Co₄HfZrGe₄ (cobalt hafnium zirconium germanide) (Cmmm, #65)
functional: GGA-PBEsol
mean density of states in a window of roughly ±0.2 eV centred on EF: 0.641 states/eV per atom

C40 niobium disilicide (P6₄22, #181), ε_[11̄00] = +3%, uniaxial
functional: GGA-PBEsol
unit cell dimension a: 4.870 angstrom
lattice constant c: 6.541 angstrom
crystal density: 5.626 g/cm3
nearest-neighbor distance averaged over all atoms: 2.571 angstrom
shortest center-to-vertex distance in the Nb coordination polyhedron: 2.598 angstrom
maximum first-shell bond length around niobium: 2.902 angstrom
measured: unstrained NbSi2 (CrSi2 type (C40), P6222): a = 4.785, c = 6.576 Å (X-ray diffraction); unstrained NbSi2 (hexagonal, P6222): density = 5.45 g/cm³